Computed values

At the r2SCAN level, C5Ta3W2 (space group I4/mmm, #139) (+1.6% isotropic strain within the (001) plane) shows an average DOS within approximately ±0.2 eV of the Fermi level of 0.382 states/eV per atom.
According to r2SCAN, ordered YSc1.5In0.5N3 (space group C2/m, #12) (remark: without LO-TO splitting) has an ω_max(Γ) of 609 cm⁻¹.
At the rev-vdW-DF2 level, InCl3 (space group P21/c) shows a calculated bandgap of 2.80 eV.
According to HSE06, ordered SnZr0.5Ti0.5O3 (space group P4mm, #99) (at 8 GPa) (remark: doubtful: the step to a band edge, which was taken from another method's bands, may not hold here) has a calculated min. direct gap of 3.465 eV.